DFT results

Mn2GeSe4(101) surface (space group I-42m), 15.2-Å-thick slab | PBEsol+DMFT (remark: not the ground state) | maximum PM-phase persistent d-shell moment: 4.813 μ_B | highest instantaneous on-site magnetic moment of the d electrons: 4.833 μ_B
Ni4In6BiSb (space group Amm2) | PBEsol+DMFT | maximum PM-phase persistent d-shell moment: 0.055 μ_B | highest instantaneous on-site magnetic moment of the d electrons: 0.956 μ_B | quasi-particle mass in units of the bare band mass: 1.171